Calculated properties

We ran harmonic transition-state theory on optB88-vdW//rev-vdW-DF2 on RhCl(PF3)2* → Rh(PF3)2* + Cl* on Rh(111) already carrying 5.1 × 10¹⁴ C2H5/cm² (cell cross-section 1.57 nm^2) (remark: the same calculation in rev-vdW-DF2 missed its lab check on clean surfaces' barriers; the barrier may be too high, as the path starts above the reactants' lowest state; no saddle was found on the path; may be too fast, as any rise to the separated fragments isn't counted) and found that its log10 of the forward rate constant in s⁻¹ (200 °C) is 10.0, its log10 of the forward rate constant in s⁻¹ (300 °C) is 10.7, its log10 of the forward rate constant in s⁻¹ (400 °C) is 11.1 and its log10 of the reaction probability per collision from the gas (300 °C, if the layer doesn't block it) is 0.0. When direct CN dissociation (CN* → C* + N*) on N-covered Ir(111) with 5.8 N adatoms per nm² before reaction (cell cross-section 1.03 nm^2) is calculated with harmonic transition-state theory on r2SCAN+rVV10//rev-vdW-DF2 (remark: the same calculation in rev-vdW-DF2 missed its lab check on clean surfaces' barriers; the barrier may be too high, as the path starts above the reactants' lowest state), the log10 of the forward rate constant in s⁻¹ (200 °C) is -17.3, the log10 of the forward rate constant in s⁻¹ (300 °C) is -12.2, the log10 of the forward rate constant in s⁻¹ (400 °C) is -8.6 and the log10 of the backward rate constant in s⁻¹ (300 °C, per site at unit coverages) is -1.2. When the reaction N2H4* → NH2NH* + H* on Mo(110) precovered with 12.5 CO per nm² (1.12 nm² cell) is calculated with harmonic transition-state theory on optB88-vdW//rev-vdW-DF2 (remark: the same calculation in rev-vdW-DF2 missed its lab check on clean surfaces' barriers), the log10 of the forward rate constant in s⁻¹ (200 °C) is 0.3, the log10 of the forward rate constant in s⁻¹ (300 °C) is 2.6, the log10 of the forward rate constant in s⁻¹ (400 °C) is 4.2 and the log10 of the backward rate constant in s⁻¹ (300 °C, per site at unit coverages) is -2.6. When the reaction CHCHCHC* → CCHCHC* + H* on Al/Ru-terminated RuAl(110) is calculated with harmonic transition-state theory on RPBE//rev-vdW-DF2, the log10 of the forward rate constant in s⁻¹ (200 °C) is 11.1, the log10 of the forward rate constant in s⁻¹ (300 °C) is 11.4, the log10 of the forward rate constant in s⁻¹ (400 °C) is 11.7 and the log10 of the backward rate constant in s⁻¹ (300 °C, per site at unit coverages) is 7.7. When the reaction AlCpCl2* → AlCl2* + (Cp)* on Al-terminated D023-ZrAl3(110) is calculated with harmonic transition-state theory on rev-vdW-DF2 (remark: this method missed its lab check on barriers), the log10 of the forward rate constant in s⁻¹ (200 °C) is 9.4, the log10 of the forward rate constant in s⁻¹ (300 °C) is 10.0, the log10 of the forward rate constant in s⁻¹ (400 °C) is 10.5, the log10 of the backward rate constant in s⁻¹ (300 °C, per site at unit coverages) is 10.5 and the log10 of the reaction probability per collision from the gas (300 °C) is 0.0. When the reaction CH3CH2OH* → CH3CH2O* + H* on Ru(0001) precovered with 1.3 hfac per nm² (1.59 nm² cell, hfac: hexafluoroacetylacetonate) is calculated with harmonic transition-state theory on RPBE//rev-vdW-DF2 (remark: the barrier may be too high, as the path starts above the reactants' lowest state), the log10 of the forward rate constant in s⁻¹ (200 °C) is 2.2, the log10 of the forward rate constant in s⁻¹ (300 °C) is 4.1, the log10 of the forward rate constant in s⁻¹ (400 °C) is 5.5 and the log10 of the backward rate constant in s⁻¹ (300 °C, per site at unit coverages) is -0.5. When the MoSi2(110) surface step SiH2N(CH3)2(a) → SiHN(CH3)2(a) + H(a) (tetragonal phase, Mo/Si-terminated) is calculated with harmonic transition-state theory on optB88-vdW//rev-vdW-DF2 (remark: the same calculation in rev-vdW-DF2 missed its lab check on barriers), the log10 of the forward rate constant in s⁻¹ (200 °C) is 9.9, the log10 of the forward rate constant in s⁻¹ (300 °C) is 10.6, the log10 of the forward rate constant in s⁻¹ (400 °C) is 11.2 and the log10 of the backward rate constant in s⁻¹ (300 °C, per site at unit coverages) is 10.3. When SiHCl3(ads) → SiHCl2(ads) + Cl(ads) on acac-precovered (1.9 nm⁻²) Ni/Si-terminated NiSi(111) (1.54 nm² cell, acac: acetylacetonate) is calculated with harmonic transition-state theory on RPBE//rev-vdW-DF2 (remark: the path may rise further; only an estimate, as no saddle converged; the reactant is unbound in this method, so this means little), the log10 of the forward rate constant in s⁻¹ (200 °C) is 2.2, the log10 of the forward rate constant in s⁻¹ (300 °C) is 3.8 and the log10 of the forward rate constant in s⁻¹ (400 °C) is 5.0. We ran harmonic transition-state theory on RPBE//rev-vdW-DF2 on the elementary step acac* + H2O* -> Hacac* + OH* on the Cu(111) surface (Hacac: acetylacetone (enol), acac: acetylacetonate) (remark: a lower minimum lies just before the saddle) and found that its log10 of the forward rate constant in s⁻¹ (200 °C, per site at unit coverages) is 9.9, its log10 of the forward rate constant in s⁻¹ (300 °C, per site at unit coverages) is 10.1 and its log10 of the forward rate constant in s⁻¹ (400 °C, per site at unit coverages) is 10.2. We ran harmonic transition-state theory on optB88-vdW//rev-vdW-DF2 on the reaction CoCp(CO)2* → Co(CO)2* + (Cp)* on Si-terminated CoSi2(111) precovered with 3.4 (Cp) per nm² (cell cross-section 1.49 nm^2) (remark: the same calculation in rev-vdW-DF2 missed its lab check on clean surfaces' barriers; the barrier may be far too high, as the path may not begin at the reactant's lowest pose; the layer rearranges into a higher form than its reference, and a lower one may exist; the search may have missed a lower arrangement of the layer; DFT didn't follow the whole path; may be too fast, as any rise to the separated fragments isn't counted) and found that its log10 of the forward rate constant in s⁻¹ (200 °C) is -6.4, its log10 of the forward rate constant in s⁻¹ (300 °C) is -3.2, its log10 of the forward rate constant in s⁻¹ (400 °C) is -1.0 and its log10 of the reaction probability per collision from the gas (300 °C, if the layer doesn't block it) is -13.5. We ran harmonic transition-state theory on rev-vdW-DF2 on the reaction Ni(tmeda)Cl2* → Ni(tmeda)Cl* + Cl* on Al/Ni-terminated NiAl(110) precovered with 21.9 Ni per nm² (1.64 nm² cell, tmeda: tetramethylethylenediamine) (remark: this method missed its lab check on clean surfaces' barriers; the program warned about an electronic state; an adsorbed state may be short-lived; may be too fast, as any rise to the separated fragments isn't counted; further bonds break past the saddle) and found that its log10 of the forward rate constant in s⁻¹ (200 °C) is 12.3, its log10 of the forward rate constant in s⁻¹ (300 °C) is 12.4 and its log10 of the forward rate constant in s⁻¹ (400 °C) is 12.4. When the reaction CH3CH2I* → CH3CHI* + H* on Co(0001) is calculated with harmonic transition-state theory on rev-vdW-DF2 (remark: this method missed its lab check on barriers; the path may rise further; only an estimate, as no saddle converged; a reactant or product has no intact minimum; further bonds break past the saddle), the log10 of the forward rate constant in s⁻¹ (200 °C) is 11.9, the log10 of the forward rate constant in s⁻¹ (300 °C) is 11.9, the log10 of the forward rate constant in s⁻¹ (400 °C) is 11.9 and the log10 of the reaction probability per collision from the gas (300 °C) is 0.0. When the reaction AlH(CH3)2* → AlH(CH3)* + CH3* on Al-terminated θ-CuAl2(001) precovered with 2.2 hfac per nm² (1.83 nm² cell, hfac: hexafluoroacetylacetonate) is calculated with harmonic transition-state theory on RPBE//rev-vdW-DF2 (remark: the layer rearranges into a lower form than its reference; counts from the reactant's rearranged layer; the search may have missed a lower arrangement of the layer), the log10 of the forward rate constant in s⁻¹ (200 °C) is 8.5, the log10 of the forward rate constant in s⁻¹ (300 °C) is 9.2 and the log10 of the forward rate constant in s⁻¹ (400 °C) is 9.8. We ran harmonic transition-state theory on optB88-vdW//rev-vdW-DF2 on the reaction SiH4* + Cl* → SiH3* + HCl* on Ru/Si-terminated CsCl-type RuSi(110) precovered with 7.2 Cl per nm² (cell cross-section 0.97 nm^2) (remark: the same calculation in rev-vdW-DF2 missed its lab check on clean surfaces' barriers; the surface itself rearranges; the layer rearranges into a higher form than its reference, and a lower one may exist) and found that its log10 of the forward rate constant in s⁻¹ (200 °C, per site at unit coverages) is 4.6, its log10 of the forward rate constant in s⁻¹ (300 °C, per site at unit coverages) is 6.1 and its log10 of the forward rate constant in s⁻¹ (400 °C, per site at unit coverages) is 7.2. When the reaction ScI3* → ScI2* + I* on Al/Sc-terminated Al3Sc(111) precovered with 8.6 CH3 per nm² (1.16 nm² cell) is calculated with harmonic transition-state theory on r2SCAN+rVV10//rev-vdW-DF2 (remark: the same calculation in rev-vdW-DF2 missed its lab check on clean surfaces' barriers; may be too fast, as any rise to the separated fragments isn't counted), the log10 of the forward rate constant in s⁻¹ (200 °C) is -5.1, the log10 of the forward rate constant in s⁻¹ (300 °C) is -2.1, the log10 of the forward rate constant in s⁻¹ (400 °C) is 0.1 and the log10 of the reaction probability per collision from the gas (300 °C, if the layer doesn't block it) is -6.7. We ran harmonic transition-state theory on optB88-vdW//rev-vdW-DF2 on CH3NH* → CH3* + NH* on the Si-terminated HfSi(210) surface (b < c < a) (remark: the same calculation in rev-vdW-DF2 missed its lab check on barriers) and found that its log10 of the forward rate constant in s⁻¹ (200 °C) is 0.8, its log10 of the forward rate constant in s⁻¹ (300 °C) is 3.1, its log10 of the forward rate constant in s⁻¹ (400 °C) is 4.6 and its log10 of the backward rate constant in s⁻¹ (300 °C, per site at unit coverages) is -4.2. When the reaction SiHOCH3* → SiOCH3* + H* on Si-terminated ZrSi2(021) (axes c < a < b) is calculated with harmonic transition-state theory on r2SCAN+rVV10//rev-vdW-DF2 (remark: the same calculation in rev-vdW-DF2 missed its lab check on barriers; the barrier may be too low, as DFT didn't follow the whole path), the log10 of the forward rate constant in s⁻¹ (200 °C) is 11.8, the log10 of the forward rate constant in s⁻¹ (300 °C) is 12.2, the log10 of the forward rate constant in s⁻¹ (400 °C) is 12.5 and the log10 of the backward rate constant in s⁻¹ (300 °C, per site at unit coverages) is 4.8. When Si2H6* → SiH3SiH2* + H* on the Ni-terminated δ-Ni2Si(100) surface (b < a < c setting) with 5.7 Cl/nm² preadsorbed (cell cross-section 1.05 nm^2) is calculated with harmonic transition-state theory on optB88-vdW//rev-vdW-DF2 (remark: the same calculation in rev-vdW-DF2 missed its lab check on clean surfaces' barriers; the layer rearranges into a higher form than its reference, and a lower one may exist; it may split as it lands; the barrier may be too high, as the path starts above the reactants' lowest state; the saddle has no imaginary mode on a rigid slab), the log10 of the forward rate constant in s⁻¹ (200 °C) is 5.3, the log10 of the forward rate constant in s⁻¹ (300 °C) is 6.4 and the log10 of the forward rate constant in s⁻¹ (400 °C) is 7.2. We ran harmonic transition-state theory on optB88-vdW//rev-vdW-DF2 on the dissociation of adsorbed CH3CH(CH3)O into adsorbed CH3CHCH3 and O on the Si/Ti-terminated Ti5Si3(0001) surface (remark: the same calculation in rev-vdW-DF2 missed its lab check on barriers; the program warned about an electronic state) and found that its log10 of the forward rate constant in s⁻¹ (200 °C) is 7.8, its log10 of the forward rate constant in s⁻¹ (300 °C) is 8.9 and its log10 of the forward rate constant in s⁻¹ (400 °C) is 9.7. We ran harmonic transition-state theory on r2SCAN+rVV10//rev-vdW-DF2 on the reaction Hf(NH2)F4* → Hf(HF)(NH)F3* on Hf/N-terminated HfN(100) (remark: the same calculation in rev-vdW-DF2 missed its lab check on barriers) and found that its log10 of the forward rate constant in s⁻¹ (200 °C) is -13.3, its log10 of the forward rate constant in s⁻¹ (300 °C) is -8.6, its log10 of the forward rate constant in s⁻¹ (400 °C) is -5.3 and its log10 of the backward rate constant in s⁻¹ (300 °C) is 11.4. When Al(CH3CH(CH2)CH3)2(EtCp)* → Al(CH3CH(CH2)CH3)2* + (EtCp)* over IrAl(110), Al/Ir termination is calculated with harmonic transition-state theory on optB88-vdW//rev-vdW-DF2 (remark: the same calculation in rev-vdW-DF2 missed its lab check on barriers; an adsorbate's ring lies on the surface, and has nearly left its metal; no saddle was found on the path), the log10 of the forward rate constant in s⁻¹ (200 °C) is 10.6, the log10 of the forward rate constant in s⁻¹ (300 °C) is 11.4 and the log10 of the forward rate constant in s⁻¹ (400 °C) is 11.9. We ran harmonic transition-state theory on rev-vdW-DF2 on the reaction Al(dmap)Cl2* → Al(dmap)Cl* + Cl* on Al/Cu-terminated η2-CuAl(001) (axes b < c < a) (dmap: 1-dimethylamino-2-propoxide) (remark: this method missed its lab check on barriers) and found that its log10 of the forward rate constant in s⁻¹ (200 °C) is 10.8, its log10 of the forward rate constant in s⁻¹ (300 °C) is 11.1, its log10 of the forward rate constant in s⁻¹ (400 °C) is 11.3, its log10 of the backward rate constant in s⁻¹ (300 °C, per site at unit coverages) is 8.6 and its log10 of the reaction probability per collision from the gas (300 °C) is 0.0. When the reaction CoCp2* → Co(cyclo[CCHCHCHCH])(Cp)* + H* on Co/Si-terminated CoSi(100) precovered with 2.6 N(CH3)2 per nm² (cell cross-section 1.56 nm^2) is calculated with harmonic transition-state theory on r2SCAN+rVV10//rev-vdW-DF2 (remark: the same calculation in rev-vdW-DF2 missed its lab check on clean surfaces' barriers; the energy of spin polarization is rev-vdW-DF2's; the slab's lower magnetic state isn't used; may be too fast, as any rise to the separated fragments isn't counted), the log10 of the forward rate constant in s⁻¹ (200 °C) is 11.0, the log10 of the forward rate constant in s⁻¹ (300 °C) is 11.3 and the log10 of the forward rate constant in s⁻¹ (400 °C) is 11.5. When SiHCl3* → SiCl3* + H* on the Si-terminated Mo3Si(110) surface with 3.0 CO/nm² preadsorbed (cell cross-section 1.35 nm^2) is calculated with harmonic transition-state theory on RPBE//rev-vdW-DF2 (remark: may be too fast, as any rise to the separated fragments isn't counted; the reactant is unbound in this method, so this means little), the log10 of the forward rate constant in s⁻¹ (200 °C) is 9.3, the log10 of the forward rate constant in s⁻¹ (300 °C) is 9.8 and the log10 of the forward rate constant in s⁻¹ (400 °C) is 10.1.